Simulation summary

[PET-OMat-S (machine-learned potential)] Bi1 Sb1 Se1 Te2, 2D sheet, in-plane uniaxial ε = +4.5%, ⊥ shortest lattice translation: energy difference ΔE with respect to the unstrained lattice = 9.697 meV per atom, uniaxial stress (tension positive) = 2.159 N/m
[PBEsol] SnGe3Te4 (space group Cm), -1.2% biaxial strain in the (001) plane: energy difference ΔE with respect to the unstrained lattice = 0.868 meV per atom, mean in-plane stress σ_∥ (positive = tensile) = -0.280 GPa
[PBEsol] Hf3 S6 Se2 Sn1, 2D sheet, +0.75% in-plane biaxial strain: energy difference ΔE with respect to the unstrained lattice = 1.174 meV per atom, mean in-plane 2D stress (positive = tensile) = 0.651 N/m
[PET-OMAD-S (machine-learned potential)] AlH3 (space group R-3c), +2% uniaxial strain along [0001], other dimensions held: energy difference ΔE with respect to the unstrained lattice = 0.960 meV per atom, uniaxial tensile stress (negative in compression) = 1.957 GPa
[MACE-MPA-0+D3(BJ) (machine-learned potential)] orthorhombic Ge1 O8 Si2 Sn1 (space group Pmmm), uniaxially strained by +1.6% along [010]: energy difference ΔE with respect to the unstrained lattice = 3.388 meV per atom, uniaxial tensile stress (negative in compression) = 6.982 GPa
[PET-MAD-S 1.6 (machine-learned potential)] SnS2 (space group Fd-3m), -1% uniaxial strain along [110]: energy difference ΔE with respect to the unstrained lattice = 0.604 meV per atom, uniaxial tensile stress (negative in compression) = -0.806 GPa
[SevenNet-l3i5 (machine-learned potential)] rhombohedral Be1 F6 Pd1 (space group R-3), (0001) plane strained biaxially by -3.6%, remaining dimensions unchanged: energy difference ΔE with respect to the unstrained lattice = 9.687 meV per atom, mean in-plane stress σ_∥ (positive = tensile) = -4.498 GPa
[PW91] beta-manganese dioxide (space group P4_2/mnm), +1.2% biaxial strain parallel to (001) (remark: doubtful: it includes the strain energy of another functional's geometry): energy difference ΔE with respect to the unstrained lattice = -5.095 meV per atom